Formula & Functional & Remark & Result \\
\hline
InAs(001)–IrGa interface & DFT (r2SCAN) & - & interface energy 0.80 J/m² \\
cubic HfO2(110) covered by rhombohedral GeTe(11-20) & r2SCAN+rVV10 & - & work of separation 0.89 J/m²; shortest distance across 1.85 Å; interface dipole 2.56 eV \\
tetragonal NbAs(103) on top of rhombohedral SrCN2(01-12) & r2SCAN+rVV10 with HSE06 band edges & this method failed a lab check: a barrier's change between two metals on one substrate & electron barrier 2.20 eV; hole barrier 2.21 eV \\
P-3m1 SrMg2N2(0001) on R-3m B6As(0001) & r2SCAN+rVV10 with HSE06 band edges & - & valence offset (film less substrate) 0.50 eV; conduction offset (film less substrate) 0.05 eV \\
InAs0.5625P0.375Sb0.0625/InP0.0625As0.9375 heterojunction, coherently strained to (001)-oriented GaSb & HSE06 + spin-orbit coupling & - & electron barrier from the first layer into the second -0.132 eV; hole barrier from the first layer into the second -0.006 eV; computed first layer's gap 0.441 eV; computed second layer's gap 0.303 eV \\
BaIn/amorphous SiO2 gate stack & DFT (r2SCAN) & a learned potential made the glass & effective work function 2.869 eV; work function of the parted electrode 2.247 eV; unrelaxed work of separation 2.118 J/m² \\
Pd(111) on a Ga2O3(010) (β-gallia structure) substrate & r2SCAN+rVV10 & - & spacing 1.90 Å \\
monoclinic La2SiO5(10-1) covered by rhombohedral CaMgC2O6(10-14) & r2SCAN+rVV10 & - & work of separation 0.96 J/m²; shortest distance across 2.12 Å; interface dipole 0.58 eV \\
La(111) on Ti-ended TiB2(0001) (aluminium diboride structure) & r2SCAN+rVV10 & - & work of separation 2.94 J/m²; work of adhesion (at most twice the metal's surface energy) 1.70 J/m²; contact angle 0 degrees; spacing 2.79 Å \\
1L-MoS2 covered by cubic BaF2(111) & r2SCAN+rVV10 & an idealized interface; this method failed its lab check & inverse interface capacitance with frozen ions 8.7 m²/F; added equivalent oxide thickness with frozen ions 3.0 Å \\
zircon-type NbBO4(110) covered by hexagonal close-packed Os(10-10) & r2SCAN+rVV10 & this method failed a lab check: work of separation & work of separation 1.97 J/m² \\
largely disordered Cd3Hf on amorphous HfO2 with 4.5 O/nm² between them & DFT (r2SCAN) & a learned potential made the glass & work function of the parted electrode 4.705 eV \\